crystal  space group  functional  result
C10H10CuN4O6  P21/c  r2SCAN+rVV10  average volume of copper atoms by Bader partitioning 9.5 Å³; average volume of carbon atoms by Bader partitioning 8.7 Å³; average volume of oxygen atoms by Bader partitioning 16.1 Å³; average volume of nitrogen atoms by Bader partitioning 11.9 Å³; average volume of hydrogen atoms by Bader partitioning 3.9 Å³
Sc5O7  C2/m  r²SCAN  elastic constant C11 361 GPa; elastic constant C12 102 GPa; elastic constant C13 136 GPa; elastic constant C22 390 GPa; elastic constant C23 95.8 GPa; elastic constant C33 319 GPa
Li2MgNpSe4  P2/m  r²SCAN  electron effective mass 10.00 mₑ
ThIr2Ge2  P4/nmm  r²SCAN  heat of formation -0.89 eV per atom